Computed values

- W substituting for Al at the Σ5 (210)[001] symmetric tilt grain boundary in CsCl-type RuAl, substituting for Al 3.6 Å from the boundary plane, one solute atom per 1.19 nm²: r2SCAN (remark: not checked against measurements) energy change on moving the solute from a substitutional site in bulk RuAl to the segregation site 0.46 eV